{"formula": "CH₃CHOH* → CH₃CHO* + H* on Pt(111)", "xc": "RPBE//rev-vdW-DF2", "remark": "the top lies below the separated reactants or products", "activation barrier relative to the adsorbed reactant [eV]": 0.49}
{"formula": "freestanding HfO₂ membrane with (001) faces and 6 cation layers, derived from the polar oIII polymorph (Pca2_1)", "case": "polar axis c, 1×2 cell, with 2 × (OH⁻ added on the positive face and H⁺ added on the negative face), doped with 2 N for O and 1 O vacancy per 52 Å² cell, dopants in the outermost cation layer at the polarization's negative face", "xc": "PBEsol on r2SCAN+rVV10 geometries", "remark": "not checked against measurements; sensitive to the arrangement of H", "ΔE_vac(doped) − ΔE_vac(undoped) with ΔE_vac taken as positive minus negative polar face [eV]": -1.14}